First-principles data

monoclinic strontium chromate by r2SCAN => stiffness matrix element C$_{44}$ 27.2 GPa, stiffness matrix element C$_{55}$ 19.4 GPa, stiffness matrix element C$_{66}$ 23.0 GPa, stiffness matrix element C$_{15}$ 0.3 GPa, stiffness matrix element C$_{25}$ -9.0 GPa, stiffness matrix element C$_{35}$ -4.9 GPa
Ta$_{4}$MoFe (P4/mmm, No. 123) by r2SCAN => enthalpy of formation -0.10 eV/atom
ScZrTi (P-6m2) by r2SCAN => real part of the dielectric constant at a wavelength of 633 nm 0.09, imaginary part of the dielectric constant at a wavelength of 633 nm 28
Ni$_{2}$MnTe$_{3}$ (P2$_{1}$/m, No. 11) by r²SCAN+rVV10 => electronic density of states at the Fermi level N(E$_{F}$) 0.62 per eV per atom
Sc$_{5}$Ni$_{4}$Ru (P4/mmm, No. 123) by r2SCAN => interband part of Im ε(ω) at a photon energy of 3 eV 12, interband part of Im ε(ω) at a photon energy of 5 eV 12
RhPt6Zn (P4/mmm) by r2SCAN => reflectance at 450 nm 65 %, reflectance at 550 nm 72 %, reflectance at 633 nm 74 %, reflectance at 650 nm 75 %
La$_{2}$AuS$_{4}$ (P2$_{1}$/c, No. 14) by r2SCAN => r2SCAN gap without SOC 1.92 eV
SrRh6P4 (P-6m2) by r2SCAN => unscreened Drude ħω_p 3.06 eV, lowest-energy plasmon 18.81 eV, total solar absorptance of an opaque surface 48 %, visible light transmission (VLT) through a 10 nm film 21 %, hyperbolic bandwidth 0.00 eV, mean ε2 over 800–2500 nm (interband only, no Drude term) 24
Ti$_{6}$Nb$_{2}$Al (C2/m, No. 12) by r2SCAN => position of the reflectivity dip 400 nm, reflectivity at the bottom of the spectral dip 53 %
Rb$_{2}$KInSb$_{2}$ (Ibam, No. 72) by r²SCAN+rVV10 shifted to the HSE06 gap => a-axis refractive index at 589 nm 3.05, n$_{b}$(589 nm) 3.04, RI at 589 nm (along c) 3.50
C16H22O14P4Pr2 (P-1) by r²SCAN+rVV10 (remark: 4f levels left out) => pressure derivative of the band gap -49.9 meV/GPa, calculated band-gap deformation potential dE_g/d ln V 1.62 eV, calculated change in the smallest direct energy gap per unit volumetric strain 1.58 eV, incompressibility K 32.4 GPa
WCr$_{2}$Ni$_{9}$ (P4/mmm, No. 123) by r2SCAN => N(E$_{F}$) with SOC 0.82 per eV per atom, cohesive energy with SOC 4.62 eV/atom
La2Pd4Al3Sn (P-4m2) by r2SCAN => plasma energy ħω_p 4.14 eV, RMS Fermi velocity 4.68 ×10⁵ m/s, figure of merit ρ$_{0λ}$ 14.5 ×10⁻¹⁶ Ω m², lowest free-carrier plasma energy 2.90 eV, Drude plasma energy (maximum over directions) 4.64 eV, product of bulk resistivity and mean free path (ρ$_{0λ}$) along the optimal axis 11.3 ×10⁻¹⁶ Ω m²
BaMg2Ag4Zn (R-3m) by r2SCAN => absorption cross section per particle volume (C$_{abs}$/V) for a small sphere immersed in water, 400 to 700 nm 19 μm²/μm³, absorption cross section per particle volume (C$_{abs}$/V) for a small sphere immersed in water, 700 to 1350 nm 2.7 μm²/μm³
LaY2MgN (P4/mmm) by r2SCAN => cell volume per atom 24.8 Å³/atom
RbBeScS$_{3}$ (Cmcm, No. 63) by r2SCAN => cell volume per atom 22.4 Å³/atom
Tl$_{2}$(OH)Br (P2$_{1}$/m, No. 11) by r²SCAN+rVV10 => electron effective mass along b 0.22 m_0, m$_{e}$* at 3° from c 0.34 m_0, conduction-band effective mass 3° off the bc-plane normal 0.47 m_0
K$_{2}$UTiN$_{4}$ (P2/m, No. 10) by HSE06 => calculated direct band gap 1.95 eV, calculated electronic band gap E$_{g}$ with SOC included 1.66 eV, calculated SOC-corrected minimum direct gap 1.94 eV
FeTi2O5 (C2/c) by r²SCAN+U => energy above hull (E$_{hull}$) 18 meV/atom, crystallographic density D$_{x}$ 4.45 g/cm3
Bi$_{12}$SbO$_{20}$ (I23, No. 197) by r2SCAN => number of electrons in occupied 6s states per Bi atom 1.7, occupied Bi 6s band centre relative to E$_{F}$ -11.18 eV, number of electrons in occupied 6p states per Bi atom 1.4, occupied Bi 6p band centre relative to E$_{F}$ -6.22 eV, number of electrons in occupied 5s states per Sb atom 0.8, occupied Sb 5s band centre relative to E$_{F}$ -10.49 eV
Fr$_{2}$Li$_{3}$GaO$_{4}$ (Ibam, No. 72) by r2SCAN => number of electrons in occupied 4s states per Ga atom 0.5, occupied Ga 4s band center relative to the valence band maximum -4.24 eV, number of electrons in occupied 4p states per Ga atom 0.9, occupied Ga 4p band center relative to the valence band maximum -2.40 eV, number of electrons in occupied 2p states per O atom 5.3, occupied O 2p band center relative to the valence band maximum -1.07 eV
K4BeO3 (P-1) by r²SCAN shifted to the HSE06 gap => refractive index at 589 nm in a direction 49° from the b axis 1.66, n(589 nm) at 39° from c 1.67, refractive index at 589 nm in a direction 22° from the a axis 1.68
In$_{2}$Ga$_{4}$Sn (Cmmm, No. 65) by r2SCAN => hyperbolic bandwidth 0.00 eV, mean ε2 over 800–2500 nm (interband only, no Drude term) 109
Sr$_{4}$AgAuN (Cmcm, No. 63) by r2SCAN => mean atoms-in-molecules (AIM) charge on Sr 1.33 e, mean atoms-in-molecules (AIM) charge on Ag -1.60 e, mean atoms-in-molecules (AIM) charge on Au -1.70 e, mean atoms-in-molecules (AIM) charge on N -2.00 e